r2SCAN meta-GGA gives a (105) slab of ZrTiAg [I4mm] a surface energy γ of 1.8 J m⁻².
r2SCAN meta-GGA gives a (110) slab of Ti5Si4 [P41212] a surface energy γ of 2.0 J m⁻².